Calculated properties

Q: What does PBE0-D4//rev-vdW-DF2 give for solid Ir2(C14H18)(CO)4 (C14H18 has SMILES CC1=C(C)C2=C(C)C(C)=C(C)C2=C1C) (molecular crystal, space group P21/c, 4 formula units per primitive cell) (remark: the same calculation in rev-vdW-DF2 missed its lab check on differences between like compounds)?
A: The sublimation energy at 0 K without ZPE is 121.5 kJ/mol, the Δ_subH at 298 K (approximated by static Δ_subE − 2RT) is 116.6 kJ/mol and the dispersion component (D4) of the static energy of sublimation is 127.9 kJ/mol.

Q: What does rev-vdW-DF2 give for solid Mo(C6H6)2 (molecular crystal, space group Pa-3, 4 formula units per primitive cell, hypothetical packing copied from the Cr analogue) (remark: this method missed its lab check on differences between like compounds; the crystal wasn't fully relaxed; this functional's sublimation energies depend on the pseudopotentials)?
A: The sublimation energy at 0 K without ZPE is 98.5 kJ/mol, the enthalpy of sublimation at 298 K is 93.7 kJ/mol, the ΔE (crystal → unrelaxed gas-phase molecules) is 99.6 kJ/mol and the molecular relaxation energy (gas-phase minimum minus isolated molecule at its crystal geometry) is -1.1 kJ/mol.

Q: What does rev-vdW-DF2 give for solid Zr(C9H19O4Si2)2(OSiMe3)2 (C9H19O4Si2 has SMILES C[Si](C)(C)OC(=O)C=C([O-])O[Si](C)(C)C) (C2/c molecular crystal with 2 formula units in the primitive unit cell) (remark: this method missed its lab check on differences between like compounds; the volume may be wrong, to judge by measurements; this functional's sublimation energies depend on the pseudopotentials)?
A: The sublimation energy at 0 K without ZPE is 164.9 kJ/mol, the enthalpy of sublimation at 298 K is 160.2 kJ/mol, the ΔE (crystal → unrelaxed gas-phase molecules) is 183.0 kJ/mol and the molecular relaxation energy (gas-phase minimum minus isolated molecule at its crystal geometry) is -18.1 kJ/mol.

Q: What does rev-vdW-DF2 give for solid Ti(C5H10NO2)4 (C5H10NO2 has SMILES CCN(CC)C(=O)[O-]) (ordered representation of a disordered molecular crystal, in space group P21/c, primitive cell containing 4 formula units) (remark: this method missed its lab check on differences between like compounds; a free molecule wasn't fully relaxed; this functional's sublimation energies depend on the pseudopotentials)?
A: The sublimation energy at 0 K without ZPE is 204.8 kJ/mol, the Δ_subH at 298 K (approximated by static Δ_subE − 2RT) is 199.9 kJ/mol, the ΔE (crystal → unrelaxed gas-phase molecules) is 217.2 kJ/mol and the molecular relaxation energy (gas-phase minimum minus isolated molecule at its crystal geometry) is -12.3 kJ/mol.

Task: estimate the PBE0-D4//rev-vdW-DF2 result for solid In(C9H11F6N2O)(Me)2 (C9H11F6N2O has SMILES CN(C)CCN=C(C=C([O-])C(F)(F)F)C(F)(F)F) (ordered representation of a disordered molecular crystal, in space group P21/c, primitive cell containing 4 formula units) (remark: the same calculation in rev-vdW-DF2 missed its lab check on differences between like compounds).
Answer: sublimation energy at 0 K without ZPE 96.7 kJ/mol, enthalpy of sublimation at 298 K 90.8 kJ/mol and dispersion component (D4) of the static energy of sublimation 93.6 kJ/mol

Q: What does r2SCAN-D4//rev-vdW-DF2 give for the Ru(C₆H₄F₃S)(C₅H₅) crystal (P-1 molecular crystal with 2 formula units in the primitive unit cell) (remark: the same calculation in rev-vdW-DF2 missed its lab check on differences between like compounds)?
A: The sublimation energy at 0 K without ZPE is 87.8 kJ/mol, the enthalpy of sublimation at 298 K is 82.0 kJ/mol and the dispersion component (D4) of the static energy of sublimation is 55.3 kJ/mol.

Task: estimate the r2SCAN+rVV10//rev-vdW-DF2 result for solid C8H18Ge2 (SMILES [CH3][Ge]([CH3])([CH3])[C]#[C][Ge]([CH3])([CH3])[CH3]) (molecular crystal, space group P21/c, 2 formula units per primitive cell, hypothetical packing copied from the Si analogue) (remark: the same calculation in rev-vdW-DF2 missed its lab check on differences between like compounds).
Answer: sublimation energy at 0 K without ZPE 81.9 kJ/mol and enthalpy of sublimation at 298 K 75.4 kJ/mol

Task: estimate the rev-vdW-DF2 result for solid W(C13H28N3)(NtBu)2Cl (C13H28N3 has SMILES CC(C)N=C([N-]C(C)C)N(C(C)C)C(C)C) (P-1 molecular crystal with 2 formula units in the primitive unit cell) (remark: this method missed its lab check on differences between like compounds; this functional's sublimation energies depend on the pseudopotentials).
Answer: sublimation energy at 0 K without ZPE 139.6 kJ/mol, Δ_subH at 298 K (approximated by static Δ_subE − 2RT) 134.6 kJ/mol, ΔE (crystal → unrelaxed gas-phase molecules) 145.3 kJ/mol and molecular relaxation energy (gas-phase minimum minus isolated molecule at its crystal geometry) -5.8 kJ/mol

Q: What does r2SCAN-D4//rev-vdW-DF2 give for the sublimation reaction 2 HfCl₄(s) → Hf₂Cl₈(g) (chain polymer in P2/c, Z(primitive) = 2) (remark: the same calculation in rev-vdW-DF2 missed its lab check on differences between like compounds)?
A: The sublimation energy at 0 K without ZPE is 147.9 kJ/mol and the enthalpy of sublimation at 298 K is 143.0 kJ/mol.

Task: estimate the r2SCAN-D4//rev-vdW-DF2 result for solid Ir(C6H10)(C5H5) (C6H10 has SMILES C=CCCC=C) (molecular crystal, space group Pc, 2 formula units per primitive cell, hypothetical packing copied from the Co analogue, an ordered model of a disordered crystal) (remark: the same calculation in rev-vdW-DF2 missed its lab check on differences between like compounds).
Answer: sublimation energy at 0 K without ZPE 84.9 kJ/mol, Δ_subH at 298 K (approximated by static Δ_subE − 2RT) 79.9 kJ/mol and dispersion component (D4) of the static energy of sublimation 55.6 kJ/mol

Q: What does PBE0-D4//rev-vdW-DF2 give for the sublimation 1/4 Cu4(hmds)4(s) → CuC6H18NSi2(g) (P2/c molecular crystal with 2 formula units in the primitive unit cell) (remark: the same calculation in rev-vdW-DF2 missed its lab check on differences between like compounds)?
A: The sublimation energy at 0 K without ZPE is 282.9 kJ/mol and the Δ_subH at 298 K (approximated by static Δ_subE − 2RT) is 277.9 kJ/mol.

Task: estimate the r2SCAN-D4//rev-vdW-DF2 result for solid Ag(C10H22O5)(hfac) (C10H22O5 has SMILES COCCOCCOCCOCCOC) (P21/c molecular crystal with 4 formula units in the primitive unit cell) (remark: the same calculation in rev-vdW-DF2 missed its lab check on differences between like compounds).
Answer: sublimation energy at 0 K without ZPE 148.6 kJ/mol, Δ_subH at 298 K (approximated by static Δ_subE − 2RT) 143.6 kJ/mol and dispersion component (D4) of the static energy of sublimation 82.5 kJ/mol

Q: What does PBE0-D4//rev-vdW-DF2 give for the phase change Ta₄F₂₀ (solid) → Ta₄F₂₀ (gas) (molecular crystal in the C2/m structure, primitive cell of 1 formula unit) (remark: the same calculation in rev-vdW-DF2 missed its lab check on differences between like compounds)?
A: The sublimation energy at 0 K without ZPE is 97.3 kJ/mol, the enthalpy of sublimation at 298 K is 92.5 kJ/mol and the dispersion component (D4) of the static energy of sublimation is 104.1 kJ/mol.

Task: estimate the PBE0-D4//rev-vdW-DF2 result for solid Ru(C5Me5)(C11H11) (C11H11 has SMILES Cc1ccc(C)[c-]2cccc12) (P21/c molecular crystal with 4 formula units in the primitive unit cell) (remark: the same calculation in rev-vdW-DF2 missed its lab check on differences between like compounds).
Answer: sublimation energy at 0 K without ZPE 103.4 kJ/mol, Δ_subH at 298 K (approximated by static Δ_subE − 2RT) 98.4 kJ/mol and dispersion component (D4) of the static energy of sublimation 123.0 kJ/mol

Q: What does r2SCAN-D4//rev-vdW-DF2 give for solid Ru(C5H5)(CO)2I (molecular crystal, space group P21/c, 4 formula units per primitive cell, an ordered model of a disordered crystal) (remark: the same calculation in rev-vdW-DF2 missed its lab check on differences between like compounds)?
A: The sublimation energy at 0 K without ZPE is 94.3 kJ/mol, the enthalpy of sublimation at 298 K is 89.1 kJ/mol and the dispersion component (D4) of the static energy of sublimation is 46.2 kJ/mol.

Task: estimate the PBE0-D4//rev-vdW-DF2 result for the BiBr₃ crystal (P21/c molecular crystal with 4 formula units in the primitive unit cell) (remark: the same calculation in rev-vdW-DF2 missed its lab check on differences between like compounds; the crystal's bond lengths may be wrong, to judge by measurements; the molecule's bonding changes as it leaves the crystal).
Answer: sublimation energy at 0 K without ZPE 135.4 kJ/mol, enthalpy of sublimation at 298 K 130.6 kJ/mol and dispersion component (D4) of the static energy of sublimation 99.0 kJ/mol